{"compound": "β-Ga2O3", "space_group": "C2/m", "system": "Na on Ga's site, on the 4i site with 6 O neighbours at a mean 1.99 Å", "method": "HSE", "remark": "a charge may not be stable; a further charge may be stable", "most positive stable charge state [e]": 1}
{"compound": "gallium zinc oxide (amorphous, 1 Ga per 1 Zn)", "system": "Zn atom (bonded to 4 O; to 3 O without the defect; 2.82 Å from the defect) at interstitial H (charge -1; as a hydroxyl; nearest metals Zn at 2.2 Å, Zn at 2.3 Å, Zn at 2.4 Å, Zn at 2.5 Å and Zn at 2.8 Å)", "method": "LAK on r²SCAN geometries", "remark": "such values missed their lab check; a learned potential made the glass; metals trap two of the electrons; includes a lasting rearrangement of the glass", "⁶⁷Zn quadrupolar coupling constant C_Q [MHz]": -18.2}
{"compound": "S-site-doped 2H-MoS2 (P63/mmc) with an atomic ratio O/(S + O) of 2.08% (7.7×10²⁰ cm⁻³)", "system": "bulk layered host at its undoped r2SCAN+rVV10 lattice constants, regularly spaced neutral dopants, without spin-orbit effects", "method": "LAK on r²SCAN+rVV10 geometries", "remark": "not checked against measurements", "cell volume times rms matrix element of the dopant potential between conduction states separated by 1.32 Å⁻¹ and lying 0.00 eV from the band edge [eV Å³]": 40}
{"compound": "(001)-oriented polar orthorhombic Hf0.5Zr0.5O2 (space group Pca2_1) between short-circuited (110)-oriented molybdenum electrodes", "system": "8 cation planes thick, ordered alloy, bcc Mo strained to fit the film, single domain, polarization counted from cubic fluorite, with In in place of all the outermost cations and 1/2 O removed for each outermost cation at its top interface, polarized away from the top interface, at the interface that the polarization points toward", "method": "r²SCAN+rVV10", "remark": "not checked against measurements; an interface reacted; the film reconstructed here", "areal density of Zr(film)–Mo(electrode) contacts [per nm²]": 13.9, "minimum distance between Zr in the film and Mo in the electrode [Å]": 2.84, "average Zr(film)–Mo(electrode) contact distance [Å]": 3.25}
{"compound": "single layer of NbOI2-structured NbOClBr with Cl and Br alternating on the bridging sites and the metal atoms paired across Cl", "system": "after relaxation of an initially polar structure", "method": "GGA-PBEsol", "remark": "not checked against measurements", "computed E_g [eV]": 0.8}
{"compound": "the transition state of the gas-phase silylation IrCl(CO)3 + Si2Cl6 → Ir(SiCl3)(CO)3 + SiCl4", "system": "singlet path, step 1 of 2", "method": "ωB97X-D3(BJ)", "scissile Ir–Cl bond distance [Å]": 2.35, "Mayer bond order of the Ir–Cl bond broken in the reaction": 0.75, "length of the Si-Si bond cleaved in the reaction [Å]": 2.50, "Mayer bond order of the Si-Si bond cleaved in the reaction": 0.81, "d(Ir–Si) for the bond formed by the reaction [Å]": 2.49, "Ir-Si Mayer bond order (bond formed by the reaction)": 0.51}
{"compound": "the reaction cyclo[C(CH3)N(CH3)SiH2N(CH3)]* → cyclo[C(CH3)N(CH3)SiHN(CH3)]* + H* on Ni/Si-terminated NiSi(010) (axes b < a < c)", "method": "optB88-vdW//rev-vdW-DF2", "remark": "not checked against measurements", "ΔE_r (each adsorbed species calculated separately) [eV]": -0.29}
{"compound": "ZnSnO3 glass", "system": "reaction Zn-O + H2O → Zn-OH + H-O of one molecule with one Zn-O bond, lowest value found among bonds of this type", "method": "r²SCAN+rVV10", "remark": "barely checked against measurements; a learned potential made the glass; probably about 0.2 eV too low, to judge by coupled cluster on molecules; the search is unsure in glasses with a metal; includes a lasting rearrangement of the glass", "energy of the activated complex relative to the free gas and the bare glass [eV]": -0.07}
{"compound": "MIM structure with a monoclinic ZrO2(010) dielectric, TiN(001) electrodes and 5.5 × 10¹⁴ cm⁻² of excess O", "system": "Ti atom (bonded to 4 O at 1.75 to 2.09 Å and 2 N at 2.13 to 2.27 Å; bonded to the added O; 1.2 Å outside the electrode's outer plane) at interstitial O (2.5 Å into the monoclinic ZrO2(010) from the electrode's outer plane) in a stack", "method": "LAK ΔSCF on r²SCAN geometries", "remark": "atoms' shifts narrowly missed their lab check; one small model of the interface; includes a wider rearrangement of the stack; atoms move off their sites", "Ti 2p3/2 XPS peak position in binding energy (E_F = 0, calibrated to one measured peak) [eV]": 456.30, "E_B(Ti 2p) − mean E_B(Ti 2p, defect-free electrode interior) [eV]": 1.38}
{"compound": "HfO2", "space_group": "Pca21", "system": "F(O)–Al(Hf) complex, charge -1, spin 1/2, on the O site with 3 Hf at a mean 2.10 Å, about C1 symmetry, nucleus: Hf with 7 O at 2.05 to 2.23 Å, 3.42 Å from the atom with the most spin", "method": "HSE", "remark": "this charge is never the stable one; the electron may be partly the host's own", "Voronoi spin population of the atom [electrons]": 0.019, "site-projected net spin of s character (PAW sphere) [electrons]": 0.001, "d-orbital spin population in the atom's PAW sphere [electrons]": 0.018}
{"compound": "monolayer HfS2 on a polar monolayer of CuBiP2S6", "system": "√3×√3 on 1×1 cells, rotated by 30°, the polar layer strained to fit, as the polar layer's dipole switches from away from HfS2 to toward it", "method": "r²SCAN+rVV10", "remark": "not checked against measurements", "energy change ΔE [meV/Å^2]": -1.49, "change in the electrostatic potential step ΔV (vacuum above minus vacuum below) [V]": 0.638, "change in valence band offset (HfS2 VBM minus polar-layer VBM) [eV]": -0.330, "conduction-band offset shift Δ[E_c(HfS2) − E_c(polar layer)] [eV]": -0.377, "change in the site-averaged electrostatic potential difference (HfS2 minus polar layer) [V]": 0.361}
{"compound": "amorphous In-Zn oxide (In:Zn = 2:1)", "system": "O atom (bonded to 3 In and 1 Zn; 3.57 Å from the defect) at an O vacancy (charge 0; the missing O was bonded to 1 In and 3 Zn; nearest metals Zn at 1.9 Å, In at 2.2 Å, Zn at 2.3 Å, Zn at 2.3 Å and In at 3.3 Å)", "method": "r²SCAN", "remark": "not checked against measurements; a learned potential made the glass; includes a lasting rearrangement of the glass; with the core hole its sign may differ", "initial-state O 1s core-level binding energy shift relative to the O average in the defect-free film [eV]": 0.01, "initial-state chemical shift of the O 1s XPS binding energy from the same atom's defect-free value [eV]": -0.14}
{"compound": "(101)-oriented alpha-cristobalite SiO2 with 4.9 Q3 Si-OH surface sites per nm²", "system": "band of the Hf-O stretch of O bonded to Hf and Mg (mixed with the Mg-O stretch of O bonded to Hf and Mg; one mode per cell) at the reacting site after the step Mg-O-H* + HfCl4 → Mg-O-HfCl3* + HCl (earlier: MgCp2 binds at O-H and loses Cp as CpH, then H2O replaces the grafted group's Cp with OH, releasing CpH), 1.6 nm² surface cell", "method": "rev-vdW-DF2", "remark": "the product may have lower forms", "average bond length for the stretching mode [Å]": 1.836}
{"compound": "gaseous SbEt2", "system": "name: diethylantimony", "method": "binary-encounter-Bethe (BEB) theory on G0W0 levels//ωB97X-D3(BJ)", "remark": "this method missed its lab check", "maximum total electron-impact ionization cross section [Å²]": 17.7}
{"compound": "Si", "space_group": "Fd-3m", "system": "interstitial Ag at the perfect screw dislocation, Burgers vector 1/2⟨110⟩, line along ⟨110⟩, core structure: glide set, reconstructed with a double period, one defect per 15.4 Å of line", "method": "r²SCAN", "d_NN(Ag), bulk, q = +1 [Å]": 2.50, "net charge on the silver atom from Löwdin population analysis, for the bulk defect with total charge +1 [e]": 0.88}
{"compound": "HfSiO4", "space_group": "I41/amd", "system": "interstitial Pt (Pt(i)) diffusion, path: the lowest for long-range travel along one line, charge 0", "method": "r²SCAN", "remark": "not checked against measurements", "lowest eigenvalue of the saddle-point elastic dipole tensor relative to the orientation-averaged ground state (positive for lattice expansion) [eV]": -0.4, "second-largest eigenvalue of the migration dipole tensor P_sad − ⟨P_gs⟩, ground state averaged over its orientations, positive sign for dilation [eV]": 1.3, "largest principal value of the saddle-point elastic dipole tensor relative to the orientationally averaged ground-state dipole tensor (positive for lattice expansion) [eV]": 6.5}
{"compound": "bilayer of a-Al2O3 on top of a-InGaZn4O7", "system": "O atom (bonded to 3 Al at 1.73 to 2.01 Å; 1.4 Å from the defect's centre; 2.3 Å into the amorphous Al2O3 from the interface) at an O vacancy with added 2 H (charge +2; 1.4 Å into the amorphous Al2O3 from the interface) in a stack", "method": "PBEsol ΔSCF on HSE06 geometries", "remark": "atoms' shifts narrowly missed their lab check; one small model of the interface; includes a wider rearrangement of the stack", "ΔE_B(O 1s) referenced to the average line position inside the a-Al2O3 layer without the defect [eV]": 0.54, "O 1s binding energy shift due to initial-state effects, relative to the line averaged over the interior of the amorphous Al2O3 before the defect is introduced [eV]": 0.65, "final-state contribution to the O 1s core-level shift relative to the mean line inside defect-free amorphous Al2O3 [eV]": -0.11}
{"compound": "CdTe", "system": "P(Te)–In(Cd) complex, charge 0, atom: In with 1 P at 2.51 Å and 3 Te at 2.87 Å, part of the defect", "method": "r²SCAN ΔSCF", "remark": "such values missed their lab check, which had only other elements", "In 3d XPS chemical shift vs. In on the Cd site (q = +1) [eV]": -0.53, "initial-state term of ΔE_B(In 3d) (reference: In on the Cd site, defect charge +1) [eV]": -0.55, "final-state relaxation contribution to the In 3d BE shift (reference: In on the Cd sublattice at charge +1) [eV]": 0.02}
{"compound": "Ir(MeCp)(cod) adsorbed on Ir(211) precovered with 1.1 (MeCp) per nm²", "system": "1.82 nm² cell, cod: 1,5-cyclooctadiene", "method": "rev-vdW-DF2", "remark": "this method missed its lab check on clean surfaces; an adsorbate's ring lies on the surface, and has nearly left its metal", "E_ad (negative = bound) [eV]": -3.66}
{"compound": "Si32C16O48H32 model of organosilicate glass (SiCOH) in which one bridge in four is CH2", "system": "reaction Si-O + H2S → Si-SH + H-O of one molecule with one Si-O bond, single site chosen for a low-energy transition state: bond length 1.63 Å, Si under attack with 3 O and 1 C neighbors, departing O with 2 Si neighbors and a bond angle of 138°", "method": "PBE0-D3(BJ) on r²SCAN+rVV10 geometries", "remark": "the same calculation in r2SCAN+rVV10 missed its lab check on reaction energies; the glass is a bond-switching model", "net reaction energy E_rxn (reference: molecule in vacuum and empty glass matrix, negative values favorable) [eV]": 0.86}
{"compound": "As vacancy complexed with 2 F near the Al2O3/Ga-terminated GaAs(001) heterointerface", "system": "1.7 Å into the GaAs from interface 1, its upper cation-terminated (001) face against Al2O3", "method": "r²SCAN", "remark": "one site in one model; the defect moves or rebonds away from this site; includes a wider rearrangement of the stack; a lower state of another sort isn't counted; not checked against measurements", "final-minus-initial energy of the passivation reaction, exchanging atoms with molecular F2, at E_F = E_v + E_g/2 of GaAs [eV]": -8.35, "passivation reaction energy (negative if exothermic) from 2 HF, releasing H2 (Fermi level at mid-gap of GaAs) [eV]": -2.71}
{"compound": "Au", "space_group": "Fm-3m", "system": "suspended (111)-oriented film, 0.71 nm in thickness,, slab of 3 atomic layers, ordered F adlayer (6.8 atoms/nm²) on the top surface", "method": "PBEsol + non-self-consistent spin-orbit coupling on rescaled r²SCAN geometries", "Fermi-level DOS normalized per conductor atom [states/(eV atom)]": 0.312}
{"compound": "adsorbed Si2H6 on Si-terminated NbSi2(10-12) carrying 6.5 pre-adsorbed Br per nm²", "system": "supercell area of 1.53 nm²", "method": "optB88-vdW//rev-vdW-DF2", "remark": "the same calculation in rev-vdW-DF2 missed its lab check on clean surfaces; the surface itself rearranges; an adsorbed state may be short-lived; it may split as it lands; it binds differently on the clean surface", "coverage-induced change in adsorption energy from the clean surface (positive if weaker) [eV]": 0.37}
{"compound": "the aqueous cleavage of the Si-Ge bond of Si(OH)-Ge at a corner of a ten-atom cage cut from silicon and capped with H, as on a (111) face, with Si elsewhere (a cluster model of SiGe) by water", "system": "3 further explicit waters, in pure water, direct path with no adduct", "method": "r²SCAN-D4/SMD//B3LYP-D4", "remark": "this method missed its lab check", "G_rel of the reactant complex (RC) at 25 °C, with the infinitely separated reactants set to zero [kJ/mol]": 9.6, "free energy at 25 °C of the bond-cleaved intermediate with a new group on the centre, relative to the isolated reactants [kJ/mol]": 70.2, "free energy of the hydrogen-transfer transition state TS2 with respect to the isolated reactants at 25 °C [kJ/mol]": 64.1, "G_rel of the product complex (25 °C, reference: infinitely separated reactants) [kJ/mol]": -36.0}
{"compound": "Fe_4 cluster on the clean GaAs(110) surface", "system": "unreacted with the surface", "method": "r²SCAN+rVV10", "remark": "this method missed its lab check; an atom lies within the surface; the two forms lie at unlike depths, so it's no preference of shape; rests on an intact structure that is metastable against reacting with the surface; its magnetic state differs between methods; the flat form isn't level", "energy of the non-flat (heaped or upright) geometry referenced to the flat-lying geometry [eV]": -0.55}
{"compound": "AlN", "system": "Mg(Al)–C(N) complex, charge +1, spin 1/2, about C1 symmetry, nucleus: N with 4 Al at 1.85 to 1.90 Å, 3.09 Å from the atom with the most spin", "method": "PBEsol on HSE06 geometries", "remark": "this charge is never the stable one", "a_iso(¹⁴N) [MHz]": 6.26, "dipolar hyperfine coupling T of ¹⁴N (A∥ = A_iso + 2T) [MHz]": 2.43, "¹⁴N NQCC [MHz]": -0.34, "Voronoi spin population of the atom [electrons]": 0.046}
{"compound": "HfZrO4", "space_group": "Pc", "system": "Al on Hf's site next to Ga on Hf's site, polar orthorhombic phase, Hf and Zr in alternate (001) planes, charge -1, spin 1/2, about C1 symmetry, nucleus: Ga with 4 O at 1.90 to 1.96 Å, part of the defect, 2.76 Å from the atom with the most spin", "method": "HSE", "remark": "this charge is never the stable one; the isotropic part lacks core polarization", "⁶⁹Ga A-tensor eigenvalue of least magnitude [MHz]": -13.6, "middle principal value of A(⁶⁹Ga) by magnitude [MHz]": -14.9, "⁶⁹Ga A-tensor eigenvalue of largest magnitude [MHz]": -15.1}
{"compound": "inward diffusion of N at the Al-terminated Al3Ta(110) surface", "system": "1.4 N atoms/nm², from its most stable site up to 2.15 Å deep to that 2.15 to 5 Å deep", "method": "rev-vdW-DF2", "remark": "not checked against measurements", "overall activation barrier E_a (not ZPE-corrected) [eV]": 1.26, "zero-point energy (ZPE) contribution to the activation barrier [eV]": -0.01, "kinetic prefactor (300 °C) [s⁻¹]": 4.9e+12}
{"compound": "an O vacancy with 2 Al in place of 2 Hf beside it near the interface of amorphous HfO2 on amorphous In2O3", "system": "2.0 Å into the amorphous HfO2 from interface 1", "method": "HSE", "remark": "one site in one model; the defect moves or rebonds away from this site; a nearby site is lower; a lower state of another sort isn't counted; includes a wider rearrangement of the stack; involves a charge at which the stack's own anions bond to each other; this method missed its lab check", "+2/0 CTL referenced to the VBM of amorphous In2O3 [eV]": 1.61}
{"compound": "β-phase Si3N4 (0001) surface with areal densities of 6.0 NH2/nm² and 6.0 NH/nm²", "system": "band of the bend of CH bonded to two C and Ru (mixed with the C-C stretch of CH bonded to two C and Ru; the 2nd highest in wavenumber of 4 such; one mode per cell) at the reacting site after the step N-H* + Ru(EtCp)(dmpd) → N-Ru(EtCp)* + Hdmpd (dmpd = 2,4-dimethylpentadienyl), 1.5 nm² surface cell", "method": "rev-vdW-DF2", "remark": "not checked against measurements; the product may have lower forms", "IR intensity per cell with the field normal to the surface [km/mol]": 0.7}
{"compound": "IrSi", "space_group": "Pnma", "system": "Ni diffusion by exchange with a vacancy, replacing silicon, paired with a silicon vacancy, b the shortest and c the longest axis", "method": "PBEsol on r²SCAN geometries", "remark": "the same calculation in r2SCAN missed its lab check; an upper bound", "extrinsic diffusion activation energy (fixed vacancy concentration) [eV]": 0.37}
{"compound": "indium gallium oxide (amorphous, 1 In per 5 Ga)", "system": "O atom (bonded to 4 Ga; to 3 Ga without the defect; 3.50 Å from the defect) at an O vacancy with one H 3.2 Å away (charge -1; as H on metal; the missing O was bonded to 3 Ga; the metals nearest to the vacant site are Ga at 1.6 Å, In at 1.8 Å, Ga at 2.1 Å, Ga at 3.1 Å and Ga at 3.4 Å)", "method": "r²SCAN", "remark": "such values missed their lab check; a learned potential made the glass; metals trap two of the electrons, and in HSE06 such forms are almost never as stable as charge +1", "oxygen-17 quadrupolar coupling C_Q [MHz]": 2.53, "asymmetry parameter of the nuclear quadrupole interaction": 0.45}